Simulation summary

Mg3SeS2 [Immm]; a search for surface states (r²SCAN+rVV10) (remark: may differ on a face or cut of like energy); theoretical part of the gap that surface states fill 0.20 eV; theoretical reach of filled surface states into the gap 0.00 eV; theoretical reach of empty surface states into the gap 0.20 eV
TaNiAs2 [P63/mmc]; DFT (r2SCAN); magnetic moment 0.00 μB/atom